α-SnO, 2D sheet, 1 layer thick | rVV10 | ionization potential: 5.59 eV [experiment: SnO (P4/nmm): ionisation energy 4.65 eV (film, p-type, measured in air, photoelectron spectroscopy in air)]
Ca2VN3 [C2/c], (001) surface, 17.2 Å film | PBEsol | ionization potential: 4.54 eV